Calculated properties

DD-RSH-CAM gives a Rh-on-Al substitution (Rh_Al) in Al8SbAs7 (space group No. 216) (site 16e of an ordered alloy, neighbours 3×As and 1×Sb, ⟨d⟩ = 2.49 Å) a distance from the Rh atom to its nearest neighbour, As (charge +2) of 2.37 Å, a displacement of the Rh atom from the lattice site (charge +2) of 0.10 Å, a distance from the Rh atom to its nearest neighbour, As (charge +1) of 2.39 Å, a displacement of the Rh atom from the lattice site (charge +1) of 0.11 Å, a distance from the Rh atom to its nearest neighbour, As (charge 0) of 2.36 Å and a displacement of the Rh atom from the lattice site (charge 0) of 0.27 Å.